First-principles data

hydroxylated m-ZrO2(-111) at a bridging OH coverage of 4.5 nm⁻², surface Zr atom (bonded to 6 O, and to S of the adsorbate; 1.2 Å below the adsorbate-free surface's top heavy atom) beside reacted BuSH (split into C4H9S (on Zr) and H (on O)), adsorbed at an areal density of 0.75/nm² | PBEsol ΔSCF on r2SCAN+rVV10 geometries (remark: its lab check passed, but had no case like this; its calibration, in a metal, may not carry over; other products may be lower; less sure for a transition metal in a compound) | core-level Zr 3d5/2 binding energy (from the vacuum level of the adsorbate-free surface, calibrated to one measured line): 185.72 eV